Simulation summary

[MS0] (100)-oriented Cr₂As surface (P4/nmm), 10.5 Å thick film (remark: doubtful): theoretical band gap = 0.0 eV
[SCAN+rVV10] Zn₄S₃Te (R3m), neutral missing zinc atom (V_Zn) (site 1 of 4), 32 atoms per supercell, pure elements as reference (remark: doubtful: it includes the strain energy of another functional's geometry): formation energy = 2.4 eV
[DFT-PBEsol] SrBiF₅ (C2/c) (remark: without LO-TO splitting): highest zone-center phonon = 419 cm-1
[DFT (LDA)] CaIrPtSi₂ (Cmme), silver replacing iridium (Ag_Ir), 1 in every 6 substituted: density of states within about 0.4 eV of the Fermi level = 0.369 states/eV per atom
[PET-OMat-S (machine-learned potential)] SrMnF₆ (R3̄m): volume = 13 Å³/atom
[MACE-MPA-0 (machine-learned potential)] (101̄0)-oriented W₂Fe₃Si surface (P6₃/mmc), 4.1 Å thick film: surface energy = 3.1 J/m2
[DFT-HSE06] Fe₄Co₂SiGe (P4̄m2): density of states within about 0.4 eV of the Fermi level = 0.303 states/eV per atom, spin polarisation near the Fermi level = -12.33 %, largest spin moment on one atom = 3.136 μB
[DFT-HSE06] CrOCl (Pmmn), two-dimensional structure, 2-layer: largest spin moment on one atom = 2.939 μB
[DFT-r2SCAN] RhPd2In6 (P-3m1), (11-20) surface, 6.7 Å film: mean distance to the nearest neighbour = 2.709 Å, distance between the film's outermost nuclei = 4.722 Å, shortest distance between two atoms = 2.678 Å
[MS1] Ta₄Co₅Sb₅ (I4̄), neutral missing tantalum atom (V_Ta), calculated in a cell of 28 atoms: net spin moment of the cell = 2.999 μB, largest spin moment on one atom = 1.029 μB
[DFT-HSE06] (101̄0)-oriented Cs₂ScCoBr₆ surface (P3̄m1), 19.7 Å thick film: largest spin moment on one atom = 1.961 μB
[MGGAC] SnZrBr₆ (C2/m), two-dimensional structure, 1L: ionization potential = 6.7 eV
[DFT-PBEsol] (100)-oriented CrP₂ surface (C2/m), 17.6 Å thick film: surface energy = 1.7 J/m2
[DFT-r2SCAN] BaAu₂SiSe₄ (I222), gallium replacing silicon (Ga_Si), 1 in every 4 substituted: lattice constant a = 6.766 Å, lattice constant b = 7.678 Å, lattice constant c = 8.419 Å, mean distance from the doped site to its 4 nearest neighbours = 2.418 Å, change in volume per atom = -1.845 %
[PBEsol+SOC] MnPt₂Ni₉ (P3̄m1): density of states within about 0.4 eV of the Fermi level = 1.359 states/eV per atom, largest spin moment on one atom = 3.373 μB, largest orbital moment on one atom, in size = 0.090 μB
[DFT-HSE06] InSb2S4F, As substituting for Sb (5-fold site) in a sheet, 1 in 8 (remark: doubtful): ionization potential = 6.4 eV
[HISS+SOC] LaTiO₃ (P1̄): density of states within about 0.4 eV of the Fermi level = 0.089 states/eV per atom
[DFT-PBEsol] BaAuAl2Ge (I4mm): density of states within about 0.4 eV of the Fermi level = 0.329 states/eV per atom
[DFT-r2SCAN] Pb3TeO4I2 (Amm2): formation energy = -1.2 eV/atom
[DFT-PBEsol] Cu₄ZnCdSn₂S₈ (C2): energy of mixing from Cu2ZnSnS4 and Cu2CdSnS4 in the I-4 structure = 3.834 meV/atom
[PET-OMat-S (machine-learned potential)] (112̄0)-oriented Ta₂W surface (P3̄m1), 9.1 Å thick film: surface energy = 2.5 J/m2
[r2SCAN+SOC] (112̄0)-oriented Sc₂TeS surface (P6₃/mmc), 5.7 Å thick film: density of states within about 0.4 eV of the Fermi level = 0.503 states/eV per atom
[DFT (LDA)] Au₃Cu₂ (I4/mmm), lithium replacing copper (Li_Cu), 1 in every 10 substituted: density of states within about 0.4 eV of the Fermi level = 0.242 states/eV per atom
[MACE-MPA-0 (machine-learned potential)] LaScTl₂Se₄ (P2/m), neutral missing selenium atom (V_Se) (next to 1 La, 2 Sc and 3 Tl), 32 atoms per supercell, pure elements as reference: formation energy = 2.9 eV